Compound & Symmetry & Functional & CBM effective mass [m_e] \\
\hline
lithium gallium chloride LiGaCl₃ & #62 & r2SCAN & 2.50 \\